r²SCAN+rVV10 gives the (0 2 1) facet of Cs$_3$HTe$_2$ [P2$_1$/c, #14] an E$_{surf}$ of 0.2 J/m2.

r²SCAN+rVV10 gives the (010) surface of Zr3AlO [Cmcm] an E$_{surf}$ of 1.8 J/m2.

r²SCAN gives the (1 1 0) facet of Ga$_2$Ni$_6$Sm$_3$ [Im-3m, #229] (treated as non-magnetic) an E$_{surf}$ of 1.3 J/m2.

r²SCAN+rVV10 predicts that the (1 1 1) facet of In$_2$SrS$_4$ [Pnma, #62] has an E$_{surf}$ of 0.8 J/m2.

r²SCAN predicts that the (10-11) facet of NbTiC [P3m1, #156] has an E$_{surf}$ of 2.1 J/m2.

r²SCAN predicts that the (210) surface of Mg3CdSe4 [Pmn21] has an E$_{surf}$ of 0.5 J/m2.

r²SCAN+rVV10 gives the (0 0 1) facet of ScAsTe$_3$ [P2$_1$/m, #11] an E$_{surf}$ of 0.1 J/m2.

r²SCAN predicts that the (010) surface of HfPtZn [Cmcm] has an E$_{surf}$ of 1.7 J/m2.